Simulation summary

* initially bare Mo(100), after adsorbing 15.2 F per nm², 0.79 nm² cell: r²SCAN+rVV10 (remark: r2SCAN+rVV10's magnetism here may be an artefact) ⟨q_Bader⟩, added F, CN_Mo = 2 -0.66 e, average F-Mo distance for added F with 2 bonded Mo neighbors 2.073 Å
* (0001) face of beta-Si₃N₄ bearing 6.0 NH₂ and 6.0 NH species per square nanometre, C atom (in C5MoO5; bonded to O and Mo; C-O 1.15 Å, C-Mo 2.04 Å; one of 4 alike) of the adsorbed product of the step Mo(CO)6 → Mo(CO)5* + CO, adsorbed at a surface density of 0.67 × 10¹⁴ per cm²: r²SCAN+rVV10 (remark: the product may have lower forms) height relative to the topmost heavy atom of the surface before adsorption 2.4 Å
* appearance of H⁺ from gaseous SiH₂I under electron impact (co-products: SiHI + 2 e⁻): B2GP-PLYP-D3(BJ)//ωB97X-D3(BJ) (remark: not checked against measurements) thermochemical threshold at 0 K 16.08 eV
* CuAl intermetallic (space group C2/m, monoclinic), copper vacancy (VCu), site symmetry m, multiplicity 4, lowest of such forms found, monoclinic angle β = 125°: PBEsol + dilute-defect thermodynamics (remark: the same calculation in r2SCAN missed its lab check on diffusion in compounds) effective formation energy at 300 °C in the stoichiometric crystal 0.38 eV, apparent defect formation energy at 300 °C, 0.2 at.% excess Al 0.09 eV, apparent defect formation energy at 300 °C, 0.2 at.% excess Cu 0.58 eV
* zincite (zinc oxide), arsenic replacing oxygen (AsO), charge -1, atom: As with 4 Zn at 2.28 to 2.29 Å, part of the defect: r²SCAN ΔSCF (remark: such values missed their lab check) As 3d binding energy minus that of arsenic substituting for zinc in charge state +3 -7.70 eV, initial-state component of the As 3d XPS chemical shift, referenced to arsenic substituting for zinc in the +3 charge state -7.29 eV, final-state contribution to the As 3d core-level shift relative to As on the Zn site in charge state +3 -0.41 eV
* titanium aluminum carbide 312 (Ti₃AlC₂) (space group P6₃/mmc, hexagonal): RPBE (remark: not checked against measurements) ρ₀λ product along a (constant mean free path approximation) 14.9 ×10⁻¹⁶ Ω m², (ρ₀λ)_c, constant mean free path 64.8 ×10⁻¹⁶ Ω m², orientation-averaged ρ₀λ figure of merit in the constant-mean-free-path approximation 20.1 ×10⁻¹⁶ Ω m²
* amorphous In-Ga-Zn oxide (In:Ga:Zn = 4:1:1), Zn atom (neighbours O at 1.89, 2.06, 2.10, 2.16 and 2.18 Å; nearest metal In at 2.96 Å), defect-free, quenched sample 3: r²SCAN ΔSCF (remark: not checked against measurements; a learned potential made the glass) Zn 2p core-level binding energy shift relative to the Zn average in the defect-free film -0.19 eV
* gaseous RhH(SiHCl2)Cl(PF3): ωB97X-D3(BJ) dipole moment 2.74 D
* AlN(10-10), with one NH2 on each top Al and one H on each top N, reaction N-H* + N-AlCl2* → (N)2AlCl* + HCl (later ligand exchange; following N-H* + AlCl3 → N-AlCl2* + HCl; the grafted Al is bonded to one N and two NH2 of the surface), 0.93 nm² cell: rev-vdW-DF2//r²SCAN+rVV10 (remark: not checked against measurements; may be largely strain; other bonds change too) energy change of reaction, final state = separated products 2.89 eV, reaction energy with products still adsorbed 1.42 eV, ΔE_des of the gaseous product 1.47 eV
* C₂H₄* → CH₂CH* + H* on Al/Ni-terminated NiAl(110): harmonic transition-state theory on RPBE//rev-vdW-DF2 (remark: the reactant is unbound in this method, so this means little) log10 k_fwd (s⁻¹) at 200 °C 2.3, log10 k_fwd (s⁻¹) at 300 °C 4.1, log10 k_fwd (s⁻¹) at 400 °C 5.3
* aqueous cleavage of the Si-H bond of Si(AsH2)(SiH3)(OH)-H (a cluster model of silicon with arsenic) by HF2⁻, 1 M etchant, 3 more waters treated explicitly, associative channel: PBE0-D3(BJ)/SMD//B3LYP-D4 (remark: this method missed its lab check) Gibbs free energy of association of the separated reactants into the reactant complex at 25 °C 15.7 kJ mol⁻¹, ΔG‡(TS1) vs. separated reactants (Si–F formation, 25 °C) 54.0 kJ mol⁻¹, G(adduct intermediate) − G(separated reactants) at 25 °C 34.8 kJ mol⁻¹, free energy of the second transition state (Si–H bond breaking and hydrogen transfer) with respect to the isolated reactants at 25 °C 54.5 kJ mol⁻¹, Gibbs free energy of the product complex relative to the separated reactants at 25 °C -56.1 kJ mol⁻¹
* clean Ir(111), Ru atom (bonded to 4 O, and to Ir of the surface) of intact adsorbed RuO4, adsorbed at a surface density of 0.98 × 10¹⁴ per cm²: PBEsol ΔSCF on r²SCAN+rVV10 geometries (remark: not checked against measurements; at best metastable, as a reacted form is lower; less sure for a transition metal in a compound) ΔBE(Ru 3d5/2) vs. Ru bonded to 4 O in gas-phase RuO₄, after adding the work function Φ of the adsorbate-free surface -7.13 eV
* w-AlN:In with In at 41.7% of cation sites, 0 GPa, Al₂₈In₂₀N₄₈ quasirandom supercell, single configuration, one polar domain: r²SCAN+rVV10 clamped-ion piezoelectric coefficient e33 -0.63 C m⁻², piezoelectric tensor component e33, internal-displacement contribution 1.92 C m⁻², elastic stiffness coefficient C33, clamped-ion contribution 408 GPa
* O vacancy capturing one H in amorphous In-Ga-O (In:Ga = 1:2), charge +1, with H bonded to Ga at 1.60 Å, In at 2.05 Å, Ga at 2.12 Å, and 2.47 Å from the nearest O: r2SCAN (remark: a learned potential made the glass; this method's wavenumbers just missed their lab check) top harmonic frequency among the H vibrations 1782 cm-1, net atomic charge of H from Bader analysis -0.48 e
* H-covered GaN(0001), neutral Zn atom on Ga's site, H on three top atoms in four, 1.05 nm² cell: RPBE//r²SCAN+rVV10 (remark: r2SCAN+rVV10 missed its lab check; the polar slab has an unscreened field) segregation energy from the fifth atomic layer to the top atomic layer (a covered site) (negative if favourable) 0.29 eV, segregation energy from the fifth atomic layer to the top atomic layer (a threefold site) (negative if favourable) -0.51 eV, ΔE_seg from the 5th to the 3rd atomic layer (negative favours segregation) -0.03 eV
* amorphous InGaZnO₄ with a low mass density of 5.53 g cm⁻³, Ga atom (neighbours O at 1.83, 1.85, 1.89 and 1.90 Å; nearest metal Ga at 2.66 Å; 2.74 Å from the defect) at an O vacancy (charge +2; the missing O was bonded to 1 In, 2 Ga and 1 Zn; nearest metals In at 2.4 Å, Ga at 2.5 Å, Zn at 2.5 Å, Ga at 2.7 Å and Ga at 3.3 Å): HSE06 ΔSCF on r²SCAN geometries (remark: not checked against measurements; a learned potential made the glass; without the cell's charged background, about 0.2 eV higher per unit of positive charge) Ga 2p core-level binding energy shift relative to the Ga average in the defect-free film 0.46 eV
* isolated neutral Rh–Te atom pair, state: lowest found, energy reference: free atoms: scalar-relativistic ωB97M-V (remark: not checked against measurements) V(r = 0.8 Å) 650.7 eV, V(r = 0.9 Å) 409.2 eV, V(r = 1 Å) 263.6 eV, V(r = 1.1 Å) 171.4 eV, V(r = 1.2 Å) 110.0 eV, V(r = 1.3 Å) 70.07 eV
* clean 2×1-reconstructed Si(001) surface, gain peak (mostly the Si-H stretch of SiH bonded to three Si) in the infrared difference spectrum (after less before, reacting groups only, field normal to the surface, 20 cm-1 line width) of the step SiH4(g) → SiH3* + H* (at the two atoms of one dimer (bare Si and bare Si)), lateral cell size 2.4 nm²: r²SCAN+rVV10 (remark: the product may have lower forms) band position (harmonic approximation) 2158 cm-1
* gas-phase protolysis Ir(EtCp)(cod) + HCl → Ir(cod)Cl + EtCpH, EtCpH: 1-ethylcyclopentadiene, cod: 1,5-cyclooctadiene: PW6B95-D3(BJ)//ωB97X-D3(BJ) (remark: the same calculation in ωB97M-V missed its lab check on transition metals' reaction enthalpies) Δ_rH(298 K) 105.3 kJ mol⁻¹
* bare Rh(111), C atom (bonded to 3 H and Al, and to Rh of the surface) of intact adsorbed AlMe2(OiPr), coverage 1.01 per nm²: r²SCAN ΔSCF on r²SCAN+rVV10 geometries (remark: not checked against measurements; partly dissociated, with a bond stretched by over 18%; at best metastable, as a reacted form is lower) C 1s core-level shift vs. C bonded to 3 H and Al in gaseous AlMe2(OiPr) (adsorbate-free surface work function added) -0.86 eV, initial-state part of the C 1s shift (relative to C bonded to 3 H and Al in gaseous AlMe2(OiPr), after adding the adsorbate-free surface's work function) 2.22 eV, final-state (screening) part of the C 1s shift (relative to C bonded to 3 H and Al in gaseous AlMe2(OiPr), after adding the adsorbate-free surface's work function) -3.08 eV
* NH₂(a) → NH(a) + H(a) on the Si-terminated (101̄2) face of TaSi₂: RPBE//rev-vdW-DF2 (remark: not checked against measurements; the surface itself rearranges) reaction energy with each species adsorbed separately -0.08 eV
* isolated neutral P–As atom pair, state: lowest found, energy reference: free atoms: scalar-relativistic CCSD(T) (remark: not checked against measurements) V(r = 0.2 Å) 9358.7 eV, V(r = 0.25 Å) 5831.3 eV, V(r = 0.3 Å) 3776.0 eV, V(r = 0.35 Å) 2553.8 eV, V(r = 0.4 Å) 1803.0 eV, V(r = 0.45 Å) 1322.7 eV
* acidic Sn–O hydrolysis (cluster: Sn(OH)₂F-OSn(OH)₃, model for: SnO₂, etchant: aq. H₃O⁺), hydrolysis in 1 M etchant with 3 extra explicit solvent waters: PBE0-D3(BJ)/SMD//B3LYP-D4 (remark: this method missed its lab check; includes the metal's uptake of water; the metal may hold too few waters; forms with a further bridge, which can be much lower, were left out) Gibbs free energy of association of the separated reactants into the reactant complex at 25 °C -75.5 kJ mol⁻¹, activation free energy ΔG‡ for breaking the Sn-O bond at 25 °C (referenced to infinitely separated reactants) -36.3 kJ mol⁻¹, Gibbs free energy of the product complex relative to the separated reactants at 25 °C -65.4 kJ mol⁻¹
* titanium disilicide (TiSi₂) (space group Fddd, orthorhombic), Ru impurity, chemical-potential range limited by precipitation of the pure elements or by vacancies forming spontaneously, without other compounds as competing phases: RPBE on r²SCAN geometries (remark: the same calculation in r2SCAN missed its lab check; this route is in doubt) activation energy for Ti-vacancy-mediated diffusion at equilibrium under Ti-rich conditions, referenced to the most stable site 7.41 eV, activation energy for Ti-vacancy-mediated diffusion at equilibrium under Si-rich conditions, referenced to the most stable site 5.86 eV